Calculated properties

Crystal  Functional  Distance to the nearest Rh atom (at the step's foot) [Å]  Bader charge (at the step's foot) [e]  Magnitude of its Hirshfeld spin moment (at the step's foot) [μB]
isolated Ag adatom at the B-type step (triangular microfacet) on Rh(111)  PBEsol  2.72  0.08  0.00